First-principles data

O diffusion along the Σ13 (510)[001] symmetric tilt grain boundary in bcc Mo was studied in DFT (PBEsol) (remark: the same calculation in r2SCAN missed its lab check), where its interstitial O Em ∥ [001] equals 0.60 eV and its interstitial O Em ∥ [1-50] equals 2.41 eV.
Within r2SCAN+rVV10, the reaction Si-Si + H2O → Si-OH + H-Si of one molecule with one Si-Si bond in hydrogenated amorphous silicon carbide (SiC:H) with 42% H (modelled as Si40C44H60) (at one 2.41 Å bond picked as typical, with the attacked Si bonded to 3 C and 1 Si, and the leaving Si to 3 C and 1 Si at angles of 100°, 104° and 118° to the bond, at the transition state) (remark: the glass is a bond-switching model; the highest of 2 saddles) is found to have a net atomic charge on the attacked Si (Bader) of 2.58 e, a QTAIM charge of the leaving Si atom of 2.02 e, a Bader charge q of the O from the incoming molecule of -1.43 e and a transferred-H Bader charge of -0.06 e.
one Pb atom on free-standing monolayer h-BN with a 21.8° tilt boundary of pentagons and heptagons, with B-B bonds (where it lands from above, in a periodic sheet of 96 atoms) was studied in r2SCAN+rVV10 (remark: the cell has a second, opposite boundary), where its E_HOMO vs. vacuum level on the side with the atom equals -3.89 eV and its LUMO energy referenced to vacuum at the atom-bearing face equals -2.71 eV.
Within r2SCAN-D4/SMD//B3LYP-D4 with 12 explicit outer waters, the aqueous equilibrium [NbO(OH)3(H2O)2] + C5H8O2 ⇌ [NbO(C5H7O2)(OH)2(H2O)] + 2 H2O (ligand, in any protonation state: acetylacetonate) (remark: not checked against measurements, and ωB97M-V/SMD's mean absolute error on binding constants is 1.8 log units) is found to have a log K at 25 °C of 9.0.
Within LAK on r2SCAN geometries, the 90 O atoms in amorphous indium gallium zinc oxide with an atomic ratio of In:Ga:Zn = 2:1:3 (quenched structure 1, no defects) (remark: such values missed their lab check; a learned potential made the glass) is found to have an absolute oxygen-17 quadrupolar coupling C_Q averaged over all oxygen atoms of 2.76 MHz, an average magnitude of C_Q(¹⁷O) for the 21 O atoms bonded to 3 metals of 4.02 MHz and an average magnitude of C_Q(¹⁷O) for the 68 O atoms bonded to 4 metals of 2.39 MHz.
Within r2SCAN ΔSCF on r2SCAN+rVV10 geometries, a Hf atom (in Cl3Hf; bonded to 3 Cl, and to As of the surface) of the adsorbed product of the step HfCl4 → HfCl3* + Cl* on clean GaAs(110) (adsorption density 0.74 nm⁻²) (remark: not checked against measurements; the product may have lower forms; less sure, as electrons probably drifted into a level that the hole pulls down; less sure for a transition metal in a compound) is found to have a Hf 4f7/2 binding energy shift relative to Hf bonded to 4 Cl in gas-phase HfCl4 of -2.14 eV and a Hf 4f7/2 final-state shift (screening part only) vs. Hf bonded to 4 Cl in HfCl4(g) of -2.36 eV.
A C atom (in C4F4; bonded to F and C, and to O of the surface) of reacted hexafluorobutadiene (split into C4F4 (on O and Zr) and 2 × F (on Zr)) on pristine (-111) facet of m-ZrO2 (adsorption density 0.75 nm⁻²) was studied in r2SCAN ΔSCF on r2SCAN+rVV10 geometries (remark: not checked against measurements; other products may be lower; less sure, as electrons probably drifted into a level that the hole pulls down), where its BE(C 1s) − BE(C 1s, C bonded to 2 F and C in C4F6 gas) equals -1.07 eV and its final-state contribution to the C 1s core-level shift relative to C bonded to 2 F and C in gas-phase C4F6 equals -1.74 eV.
Within r2SCAN+rVV10//rev-vdW-DF2, solid Cr(hfac)3 (molecular solid, space group: P21/c, formula units per primitive cell: 4) (remark: the same calculation in rev-vdW-DF2 missed its lab check on differences between like compounds) is found to have an electronic energy change on sublimation (no vibrational terms) of 155.5 kJ/mol and a sublimation enthalpy at 298 K from the static energy with a −2RT correction of 150.6 kJ/mol.
La-doped ferroelectric ZrO2 (Pca21, 6.25% cation substitution, 1.56% of O sites vacant for charge compensation) with dopants filling adjacent (001) cation planes one after another (supercell of Zr30La2O63, σij = 0 for all components) was studied in HSE06 hybrid DFT, where its average low-frequency dielectric constant at constant strain equals 26.6, its static dielectric constant along the long a axis at fixed strain equals 22.4, its b-axis static k value at fixed strain equals 27.8 and its static dielectric constant parallel to the polarization axis c at constant strain equals 29.8.
Within ωB97X-D3(BJ), the product complex of the gas-phase protolysis MoCp(CO)2(NO) + HCl → MoCl(CO)2(NO) + CpH (singlet state) is found to have an entropy relative to the separated reactants at 298 K and 1 bar of -138.5 J/(mol K) and a sum of Hirshfeld atomic charges Σq over the fragment from reactant 1 of 0.27 e.
A loss peak (mostly the Si-H stretch of SiH bonded to three C) in the infrared difference spectrum (after less before, reacting groups only, field normal to the surface, 20 cm-1 line width) of the step Si-H* + HfCl4 → Si-HfCl3* + HCl on 4H-SiC(0001), with one H on each top Si atom (1.0 nm² cell) was studied in r2SCAN+rVV10 (remark: not checked against measurements; the product may have lower forms), where its loss of infrared intensity per cell, expressed as that of a single line of equal height equals 80 km/mol.
Within ωB97M-V//ωB97X-D3(BJ), the gas-phase dissociation SnEt2Cl2⁻ → SnEtCl2 + C2H5⁻ (remark: not checked against measurements) is found to have a dissociation energy D_0 of 4.07 eV.
a Si dangling bond (backed by three Si) near the interface of HfO2 on Si(001) (0.7 Å into the Si from interface 2, the lower (001) face of Si against HfO2, total charge 0, reaction: Si• + H2O → Si-OH + H) was studied in LC-ωPBE (remark: one path at one site in one model; the released atom ends up bonded, not free; an end point may not be fully relaxed; the path dips below its end; not checked against measurements), where its formation energy of the final state from the neutral dangling bond and gas-phase H2O equals -0.95 eV.
A Ga atom (neighbours O at 1.86, 1.88 and 1.89 Å; nearest metal Ga at 2.92 Å; 1.85 Å from the defect) with the most spin in its sphere at an O vacancy (charge +1; the missing O was bonded to 3 Ga; nearest metals Ga at 1.8 Å, Ga at 1.8 Å, Ga at 1.9 Å, Ga at 3.4 Å and Ga at 3.5 Å) in Ga2O3 (amorphous) was studied in HSE06 on r2SCAN geometries (remark: a learned potential made the glass; this form is never the stable one in HSE06), where its l = 0 component of the spin population in the atom's PAW augmentation sphere equals 0.133 electrons, its atomic p spin population (PAW sphere) equals 0.120 electrons and its on-site d spin population (PAW sphere) equals 0.008 electrons.
The reaction BH3(g) → BH2* + H* (dissociative adsorption) at neighbouring atoms of two dimers in one row (bare Si and bare Si) on clean Si(001)-(2×1) (2.36 nm² surface cell) was studied in r2SCAN+rVV10, where its zero-point vibrational energy (ZPVE) correction to the adsorption energy of the reactant before it reacts equals 0.10 eV.
A Zn atom (neighbours O at 1.99, 2.05, 2.06 and 2.21 Å; H at 1.72 Å; nearest metal Zn at 2.91 Å; 1.72 Å from the defect) at interstitial H (charge -1; as H on metal; nearest metals Zn at 1.7 Å, Zn at 1.8 Å, Ga at 2.5 Å, Zn at 3.1 Å and Ga at 3.3 Å) in amorphous Ga-Zn-O with Ga:Zn = 1:1 was studied in r2SCAN ΔSCF (remark: not checked against measurements; a learned potential made the glass; usually not the lowest form at this charge; without the cell's charged background, about 0.2 eV higher per unit of positive charge), where its zinc 2p core-level binding energy minus its mean value in the film without defects equals -0.52 eV.
An O vacancy holding two H (charge +1; as two H on metals; the missing O was bonded to 2 In and 2 Zn; nearest metals Zn at 1.8 Å, Zn at 2.4 Å, In at 2.5 Å, In at 2.6 Å and Zn at 2.7 Å) in amorphous In-Zn oxide (In:Zn = 1:3) was studied in HSE06 hybrid DFT (remark: not checked against measurements; a learned potential made the glass; the structure isn't a minimum in HSE06), where its energy relative to the average of the two neighboring charge states (positive if this form is never stable) equals 2.08 eV.
an O vacancy near the interface of SiO2 on the polar faces of 4H-SiC (5.2 Å into the amorphous SiO2 from interface 1, the Si face, (0001), of 4H-SiC against SiO2, total charge 0, reaction: Si-Si + H2O → Si-OH + H-Si) was studied in r2SCAN+rVV10 (remark: one path at one site in one model; not checked against measurements), where its forward reaction barrier equals 1.24 eV, its activation energy of the reverse reaction equals 3.18 eV and its total-energy change from initial to final state equals -1.94 eV.
Within B3LYP-D4/C-PCM, the third intermediate in the aqueous cleavage of the Si-N bond of Si(NHSiH3)3-NH2 (a cluster model of silicon nitride) by water (helped by H2SO4) (3 further explicit waters, etchant at 1 mol/L, its parts already together, associative path; at this point: adduct) is found to have a Si–N distance to the leaving group of 2.000 Å, a silicon–oxygen distance in the new bond of 1.663 Å and an angle between the newly formed bond and the leaving-group bond of 85 deg.
Within r2SCAN meta-GGA, a free-standing 0.24 nm thick (111) film of Au (Fm-3m) (1 atomic layer) (remark: this method missed its lab check on elements' work functions) is found to have a WF of 5.71 eV.
a 4-atom Pt cluster on the bare α-Al2O3(0001) surface (unreacted with the surface) was studied in HSE06+D3(BJ)//r2SCAN+rVV10 (remark: the same calculation in r2SCAN+rVV10 missed its lab check; the flat form isn't level), where its energy of the heaped or upright form less the flat-lying form equals 0.49 eV.
Within optB88-vdW//rev-vdW-DF2, Ta(N(CH3)2) adsorbed on N-terminated ε-TaN(10-11) (remark: the same calculation in rev-vdW-DF2 missed its lab check) is found to have a ΔEf [Ta(s), CH4(g), NH3(g), H2(g) reference] of 1.12 eV.
Within r2SCAN meta-GGA, S substituting for Si at the coincidence interface of B20 CoSi(001) with Ta-terminated WC-type TaN(0001) (solute at an Si site, 1.3 Å from the interface plane, 1.54 nm² of interface per solute atom, matching 8:21 surface unit cells, rotated 0°, TaN at -0.5% and -1.5% strain) (remark: not checked against measurements; an idealized interface, with no sites tried inside the TaN; the host has moments that may be an artifact; the interface was relaxed in a higher electronic state) is found to have an energy of the segregated solute minus that of the solute on a substitutional site in bulk CoSi of -1.91 eV.
The reaction [C4H9O3P]H* + MoF6 → [C4H9O3P]MoF5* + HF at a full inhibitor layer of butylphosphonic acid (bound by BuPO3H2 + OH* → PC4H10O3* + H2O; 3.4 per nm²) on amorphous SiO2 with 4.1 OH per nm² (1.45 nm² cell) was studied in HSE06-D3(BJ)//r2SCAN+rVV10 (remark: not checked against measurements; from a constrained structure, not a true saddle; one patch of a glass that a learned potential made; the products lie above the transition state; the slab has a lower form; the top may be a constrained point on the way into the layer), where its ΔETS (vs. separated reactants) equals 0.24 eV.
Within DD-r2SCAN, Ti_{i} in monoclinic HfO2 (net magnetization 1 μB (q = +3), 0 μB (q = +2)) (remark: the spin is unsure; a lower electronic state was found; such values missed their lab check) is found to have a Franck–Condon shift dFC in charge state +3, from the geometry of charge state +2 of 0.97 eV, a SHR in charge state +3, from the geometry of charge state +2 of 28, a 1D effective phonon energy ħΩ, charge +3, +3/+2 CCD of 28 meV, a Franck–Condon shift dFC in charge state +2, from the geometry of charge state +3 of 1.01 eV, a SHR in charge state +2, from the geometry of charge state +3 of 31 and a 1D effective phonon energy ħΩ, charge +2, +3/+2 CCD of 27 meV.
Within r2SCAN meta-GGA, S_{O} in YAG (Y3Al5O12) is found to have a sulfur Bader net charge at a total defect charge of +6 of 2.61 e, a sulfur Bader net charge at a total defect charge of +4 of 1.07 e, a sulfur Bader net charge at a total defect charge of +2 of -0.37 e and a sulfur Bader net charge at a total defect charge of 0 of -1.50 e.
Within LAK on r2SCAN geometries, an O atom (bonded to 2 In and 1 Ga; 3.93 Å from the defect) at interstitial H (charge -1; as a hydroxyl; nearest metals In at 2.7 Å, In at 2.8 Å, In at 2.9 Å, Ga at 2.9 Å and Ga at 2.9 Å) in amorphous In-Ga-Zn oxide (In:Ga:Zn = 2:1:1) (remark: such values missed their lab check; a learned potential made the glass; metals trap two of the electrons, and in HSE06 such forms are almost never as stable as charge +1; includes a lasting rearrangement of the glass) is found to have a ¹⁷O quadrupole coupling constant (C_Q) of 3.31 MHz.
Within transition-state theory on ωB97M-V//r2SCAN+rVV10, the reaction N-H* + Ru(tmm)(CO)3 → N-Ru(CO)3(tmm·H)* (Ru(tmm)(CO)3 = tricarbonyl(trimethylenemethane)ruthenium) at a full inhibitor layer of acetylacetone (enol) (bound by Hacac + NH2* → C5H7O2* + NH3; 3.4 per nm²) on a-Si3N4 with 4.3 NH2/nm² and 4.3 NH/nm² (1.16 nm² supercell, gas pressure 10 Pa) (remark: not checked against measurements; from a constrained structure, not a true saddle; its edge-sharing tetrahedra may be unusually reactive; one patch of a glass that a learned potential made; the final products' energy is unknown; the slab has a lower form; with estimated vibrations) is found to have a log10 of the net rate per site in s⁻¹ at 150 °C, ignoring competing reactions of -42.1, a log10 of the net rate per site in s⁻¹ at 250 °C, ignoring competing reactions of -34.2 and a log10 of the net rate per site in s⁻¹ at 350 °C, ignoring competing reactions of -28.8.
monoclinic (P21/c) ZrO2 with Sr on 6.25% of the cation sites and compensating vacancies on 3.12% of the O sites (clamped to the polar phase's (001) plane at 0% biaxial strain, in its own lowest orientation, one quasi-random Zr30Sr2O62 cell) was studied in DFT (PBEsol) (remark: not checked against measurements), where its short lattice constant of the pseudocubic cell equals 5.056 Å, its intermediate axis length of the pseudocubic unit cell equals 5.279 Å and its long-axis lattice parameter of the pseudocubic cell equals 5.318 Å.
Within PBE0-D3(BJ)/SMD//B3LYP-D4, the aqueous cleavage of the Si-O bond of Si(OH)3-OB(OH)2 (a cluster model of borosilicate glass) by H3PO4 (3 further explicit waters, etchant at 1 mol/L, associative path) (remark: this method missed its lab check) is found to have an effective activation Gibbs energy at 25 °C (maximum rise above the lowest preceding minimum, reactants included) of 57.7 kJ/mol and a log10(k_Eyring/s⁻¹) per bond at 25 °C with 1 mol/L etchant of 2.7.
Within DD-PBE0, nitrogen substituting for oxygen in amorphous indium gallium zinc oxide (In:Ga:Zn = 3:1:2) (O site, d(O–In) = 2.10, 2.18, 2.21, 2.27 Å in the pristine structure) (remark: a learned potential made the glass; not checked against measurements, and a related check on crystals missed; a single hole may be bound too weakly; one site in one model; includes a lasting rearrangement of the glass) is found to have an effective U of the defect of -0.30 eV.
Within detailed balance with unit sticking on optB88-vdW//rev-vdW-DF2, Mo(CO)6 adsorbed on the Si-terminated Mo3Si(110) surface (remark: the same calculation in rev-vdW-DF2 missed its lab check on binding energies) is found to have a log₁₀ of the desorption rate coefficient in s⁻¹ at 200 °C of 11.5, a log₁₀ of the desorption rate coefficient in s⁻¹ at 300 °C of 12.3 and a log₁₀ of the desorption rate coefficient in s⁻¹ at 400 °C of 12.8.